| Compound | Case | Functional | Remark | Result |
|---|---|---|---|---|
| (2×1) phase of H-covered Si(001) | reaction GeCl4(g) + H* → GeCl3* + HCl(g) (exchange with a surface group; the two bonds swap partners) at a surface Si atom, in-plane supercell area 2.36 nm² | r2SCAN+rVV10 | - | ZPE(TS) − ZPE(adsorbed state) -0.09 eV; ZPE(TS) − ZPE(separated reactants) -0.08 eV; zero-point vibrational contribution to ΔE_ads in the pre-reaction state 0.01 eV; ΔE_ZPE of the overall reaction, from separated reactants to separated products -0.05 eV |
| OH-covered a-SiO2 with 4.1 OH nm⁻² | reaction O-H* + O-SiH2I* → (O)2SiH2* + HI (later ligand exchange; following O-H* + SiH2I2 → O-SiH2I* + HI; the grafted Si is bonded to one O of the surface), in-plane supercell area 1.45 nm² | r2SCAN+rVV10 | one patch of a glass that a learned potential made | ZPE correction to Ea 0.02 eV; change in zero-point energy on reaction to the separated products -0.13 eV |
| bare Si(001)-2×1 surface | reaction SiH3Cl(g) → SiH2Cl* + H* (dissociative adsorption) at neighbouring atoms of two dimers in one row (bare Ge and bare Ge), in-plane supercell area 2.36 nm² | r2SCAN+rVV10 | - | ZPE(TS) − ZPE(adsorbed state) -0.04 eV; ZPE(TS) − ZPE(separated reactants) -0.03 eV; zero-point vibrational contribution to ΔE_ads in the pre-reaction state 0.01 eV |